DFT results

scalar-relativistic r2SCAN run on an isolated pair of neutral Hf and Tl atoms, lowest electronic state found, the interaction energy over the bare nuclei's repulsion (remark: not checked against measurements; lacks spin-orbit coupling, which matters here) finished: screening function Φ(R = 1.2 Å) = 0.00192, screening function Φ(R = 1.3 Å) = 0.00137, screening function Φ(R = 1.4 Å) = 0.000988, screening function Φ(R = 1.5 Å) = 0.000713, screening function Φ(R = 1.6 Å) = 0.000512, screening function Φ(R = 1.8 Å) = 0.000251